amorphous oxide with a metal composition of In:Ga:Zn = 1:3:6, Zn atom (bonded to 4 O; 3.07 Å from the defect) at interstitial H (charge +1; as a hydroxyl; nearest metals Zn at 2.4 Å, Zn at 2.5 Å, Zn at 2.7 Å, Ga at 2.9 Å and In at 2.9 Å)
functional: HSE06 on r2SCAN geometries
remark: such values missed their lab check; a learned potential made the glass
C_Q(⁶⁷Zn): 26.2 MHz

neutral Ne atom interacting with a neutral V atom in vacuum, lowest-energy state found, classical scattering from the repulsive branch, as a function of c.m. collision energy
functional: scalar-relativistic MP2
remark: not checked against measurements
transport cross-section σtr at E = 100 eV: 2.56 Å²
transport cross-section σtr at E = 300 eV: 1.36 Å²
transport cross-section σtr at E = 1000 eV: 0.654 Å²
transport cross-section σtr at E = 3000 eV: 0.283 Å²

clean (0001) surface of cobalt, surface Co atom (bonded to 9 Co, and to Hf of the adsorbate; 0.2 Å below the adsorbate-free surface's top heavy atom) beside intact adsorbed HfCl4, surface concentration Γ = 1.19 nm⁻²
functional: PBEsol ΔSCF on r2SCAN+rVV10 geometries
remark: its lab check passed, but had no case like this; its calibration, in a metal, may not carry over; about the mean of a spin-split line
Co 2p3/2 BE (vs. EF, one-point calibration to experiment): 778.40 eV

amorphous oxide with a metal composition of In:Ga:Zn = 10:1:1, In atom (bonded to 5 O; 3.16 Å from the defect) at an O vacancy (charge +2; the missing O was bonded to 4 In; nearest metals In at 2.1 Å, In at 2.3 Å, In at 2.7 Å, In at 2.9 Å and In at 3.2 Å)
functional: HSE06 on r2SCAN geometries
remark: such values missed their lab check, which had only other elements; a learned potential made the glass
¹¹⁵In quadrupolar coupling constant C_Q: 183 MHz

organosilicate glass (SiCOH) with 25% of the bridging O atoms replaced by CH₂ (Si₃₂C₁₆O₄₈H₃₂ supercell), one He atom, site of lowest insertion energy in one supercell, nearest atom of the unperturbed glass 2.57 Å from its center, tightest contact He–H 2.59 Å, thermal motion neglected
functional: r2SCAN+rVV10
remark: the glass is a bond-switching model
net atomic charge on He (Bader): -0.01 e
max. atomic displ. (host atoms): 0.05 angstrom
strain energy stored in the glass: 0.00 eV

amorphous In-Ga-Zn oxide (In:Ga:Zn = 1:1:4), O atom (neighbours Zn at 1.95 Å (which has 4 O), In at 2.04 Å (5 O), In at 2.10 Å (6 O)), defect-free, quenched sample 2, 1 eV broadening, energy scale calibrated to ZnO's measured peak
functional: LAK with a full core hole on r2SCAN geometries
remark: such values missed their lab check; a learned potential made the glass
photon energy at which the O K-edge absorption cross section first reaches 0.25 Mb: 531.11 eV
centroid energy of the O K-edge absorption spectrum between 528 and 548 eV: 538.64 eV
X-ray absorption peak energy Ep (O K edge, 1st of 3 peaks): 532.7 eV
O K-edge absorption peak energy (2nd of 3 peaks): 538.1 eV
E_peak (O K-edge absorption, peak 3 of 3): 541.5 eV

gas-phase dissociation GaMe(OiPr)⁺ → GaMe + OiPr⁺ (rearranged)
functional: ωB97M-V//ωB97X-D3(BJ)
remark: not checked against measurements
energy change on dissociation at 0 K: 1.51 eV

neutral W atom interacting with a neutral Re atom in vacuum, lowest electronic state found, unrestricted calculation
functional: scalar-relativistic r2SCAN
number of spin-up minus spin-down electrons with the atoms 0.45 Å apart: 1
number of spin-up minus spin-down electrons with the atoms 0.5 Å apart: 1
number of spin-up minus spin-down electrons with the atoms 0.7 Å apart: 3
number of spin-up minus spin-down electrons with the atoms 0.8 Å apart: 3
number of spin-up minus spin-down electrons with the atoms 1.2 Å apart: 1
number of spin-up minus spin-down electrons with the atoms 1.3 Å apart: 1